rev-vdW-DF2 gives the reaction Cu(CH3)* + H* → Cu* + CH4* on Al/Cu-terminated θ-CuAl2(101) (remark: this method missed its lab check) a barrier height from the separately adsorbed reactants of 1.16 eV.